First-principles data

HfTi2S3 (space group P-62c) by SCAN (remark: doubtful: it includes the strain energy of another functional's geometry) → energy of mixing ΔE_mix (reference states: TiS and HfS, both in space group P6̄m2) 9.645 meV per atom